F on O's site in amorphous In-Zn oxide (In:Zn = 2:1) (charge -1, as a fluoride ion, with two electrons trapped near it, with F bonded to In at 2.14 Å, Zn at 2.20 Å, Zn at 2.30 Å, In at 2.41 Å) was studied in r2SCAN (remark: a learned potential made the glass; in a larger cell the conduction band may take its electrons), where its wavenumber of the highest harmonic normal mode of the defect in a frozen host equals 386 cm-1 and its Bader charge q_Bader of that F equals -0.79 e.
(1,3-cyclohexadiene)(p-cymene)ruthenium adsorbed on a full inhibitor layer of butanethiol (bound by BuSH → C4H9S* + ½ H2; 5.7 per nm²) on Ru(0001) (clean surface) (lateral cell area: 1.57 nm²) was studied in transition-state theory on optB88-vdW//r2SCAN+rVV10 (remark: not checked against measurements; with estimated vibrations), where its base-10 logarithm of the rate constant for desorption of the intact molecule in s⁻¹ at 150 °C equals 9.6, its base-10 logarithm of the rate constant for desorption of the intact molecule in s⁻¹ at 250 °C equals 11.4 and its base-10 logarithm of the rate constant for desorption of the intact molecule in s⁻¹ at 350 °C equals 12.6.